Calculated properties

crystal  space group  functional  result
Pd9CuIn2  P4/mmm  r²SCAN  (ρλ)_max (worst transport axis) 14.9 ×10⁻¹⁶ Ω m²
K3Mo2Cl9  P63/m  r2SCAN+U+rVV10  electron eff. mass (ab plane) 2.2 m_e; electron effective mass m_e* along the c direction 6.0 m_e